With PBEsol on HSE06 geometries, we obtain for the mean line of the regular P atoms inside the InP in a stack of Al2O3/InP(001) stack (In-terminated substrate) (remark: one small model of the interface) a standard deviation of the site-resolved initial-state P 2p XPS shifts of 0.04 eV.